First-principles data

r²SCAN run on CoGdSi (space group P4/nmm, tetragonal) finished: closest Co–Si contact distance = 2.30 Å, closest Gd–Si contact distance = 2.95 Å
r²SCAN run on B3Fe7Y2 (space group P6/mmm, hexagonal) finished: closest Fe–B contact distance = 2.11 Å, nearest-neighbour Fe–Fe distance = 2.51 Å, closest Y–Fe contact distance = 2.93 Å
r²SCAN run on Ag2GeSnSr (space group I4mm, tetragonal) finished: closest Sn–Ge contact distance = 2.65 Å, closest Ag–Ge contact distance = 2.67 Å, closest Sr–Ge contact distance = 3.48 Å
r²SCAN run on Pd3Si2Y (space group C2/m, monoclinic) finished: closest Pd–Si contact distance = 2.35 Å, closest Y–Si contact distance = 3.04 Å, closest Y–Pd contact distance = 3.05 Å
r²SCAN run on As2In2O7Rb2 (space group P-3m1, trigonal) finished: closest As–O contact distance = 1.78 Å, closest In–O contact distance = 1.96 Å, closest Rb–O contact distance = 3.04 Å
r²SCAN run on MnRh6Sc5 (space group Immm, orthorhombic) finished: closest Sc–Rh contact distance = 2.69 Å, closest Mn–Rh contact distance = 2.75 Å
r2SCAN+rVV10 run on LaPtSr (space group Pmmn, orthorhombic) finished: closest La–Pt contact distance = 2.91 Å, closest Sr–Pt contact distance = 3.03 Å
r2SCAN+rVV10 run on Tl3InAt4 (space group I4/mmm) finished: closest In–At contact distance = 3.50 Å, closest Tl–At contact distance = 3.52 Å
r²SCAN run on Li3Nb7O19 (space group P63/m) finished: closest Li–O contact distance = 1.87 Å, closest Nb–O contact distance = 1.91 Å
r²SCAN run on TiTa (space group P21/m) finished: nearest-neighbour Ti–Ti distance = 2.68 Å, closest Ti–Ta contact distance = 2.73 Å
r²SCAN run on Sc2Fe (space group P-1) finished: nearest-neighbour Fe–Fe distance = 2.39 Å, closest Sc–Fe contact distance = 2.73 Å
r²SCAN run on Sc5Si3 (space group I4/mcm, tetragonal) finished: nearest-neighbour Si–Si distance = 2.56 Å, closest Sc–Si contact distance = 2.75 Å
r2SCAN+rVV10 run on K3Nb2S11 (space group C2/c, monoclinic) finished: nearest-neighbour S–S distance = 2.07 Å, closest Nb–S contact distance = 2.22 Å, closest K–S contact distance = 3.19 Å
r²SCAN run on GeMn3N (space group Cmcm, orthorhombic) finished: closest Mn–N contact distance = 1.95 Å, closest Mn–Ge contact distance = 2.57 Å
r²SCAN run on AsPb3Zr5 (space group P6_3/mcm, hexagonal) finished: closest Zr–As contact distance = 2.71 Å, nearest-neighbour Zr–Zr distance = 3.02 Å, closest Zr–Pb contact distance = 3.04 Å
r2SCAN+rVV10 run on La5Te4S (space group I4/mmm) finished: closest La–S contact distance = 2.85 Å, closest La–Te contact distance = 3.19 Å